{"compound": "C at the asymmetric 82° grain boundary (-1 3 -2)/(-1 0 1) in C54 TiSi2", "system": "lowest arrangement found, 4.97 solute atoms per nm², with a the shortest axis and c the longest", "method": "r²SCAN", "remark": "not checked against measurements", "⟨E_seg⟩ per solute atom (from its most stable bulk TiSi2 site, negative if bound) [eV]": -1.39}